Calculated properties

1. monoclinic GePbTe2 (Pm, #6): r²SCAN+rVV10 formation energy -0.22 eV/atom
2. trigonal Fe2H12Li2LuY (P3m1, #156): DFT (r2SCAN) formation energy -0.50 eV/atom
3. orthorhombic CoFeP2 (Pmn21, #31): DFT (r2SCAN) formation energy -0.48 eV/atom
4. Sm3Ni2B2N3 (I4/mmm): DFT (r2SCAN) formation energy -1.27 eV/atom
5. orthorhombic Nb3O6V (C2221, #20): r²SCAN+U formation energy -2.63 eV/atom
6. monoclinic lithium metaborate (C2/m, #12): DFT (r2SCAN) formation energy -2.33 eV/atom [experiment: LiBO2 (P21/c): formation enthalpy -1032.2 kJ/mol, or -2.6745 eV/atom (298.15 K)]
7. rhombohedral Ge5MnSeTe6 (R3m, #160): DFT (r2SCAN) formation energy -0.15 eV/atom
8. cubic LaO6Y3 (Ia-3, #206): hybrid DFT (HSE06) formation energy -3.65 eV/atom
9. H2O (C2221): HSE06+D3 formation energy -1.03 eV/atom [experiment: H2O (ice I (hexagonal), P63/mmc): formation enthalpy -1.0113 eV/atom (273 K)]
10. cubic Ir2LuSc (Fm-3m, #225): DFT (r2SCAN) formation energy -1.04 eV/atom
11. tetragonal IrO4V (I41md, #109): r²SCAN+U formation energy -1.72 eV/atom
12. orthorhombic Au3Sb3Sc2 (Imm2, #44): DFT (r2SCAN) formation energy -0.68 eV/atom
13. rhombohedral PtSSn (R3, #146): DFT (r2SCAN) formation energy -0.63 eV/atom
14. Ni5Ag7Zn2Al2Ge2 (P4/mmm): DFT (r2SCAN) formation energy -0.18 eV/atom
15. MgCu3H (Pm-3m): DFT (r2SCAN) formation energy 0.08 eV/atom
16. hexagonal MgN3Nb2 (P6322, #182): DFT (r2SCAN) formation energy -1.38 eV/atom
17. hexagonal Ba2CrKNbO9Re (P63mc, #186): DFT (r2SCAN) formation energy -2.64 eV/atom
18. half-Heusler MgPtSn: DFT (r2SCAN) formation energy -0.73 eV/atom
19. triclinic Be2Cl2CsI4Li (P1, #1): r²SCAN+rVV10 formation energy -1.33 eV/atom
20. monoclinic Cl24Ge4PdRb6 (C2/m, #12): r²SCAN+rVV10 formation energy -1.52 eV/atom
21. orthorhombic BrIZr (Pnnm, #58), nonmagnetic calculation: DFT (r2SCAN) formation energy -1.24 eV/atom
22. cubic Fe2SbTi (Fm-3m, #225): DFT (r2SCAN) formation energy -0.15 eV/atom
23. monoclinic Se2Te (C2, #5): DFT (r2SCAN) formation energy -0.01 eV/atom
24. rhombohedral C2LiO2Ti3 (R-3m, #166): DFT (r2SCAN) formation energy -1.97 eV/atom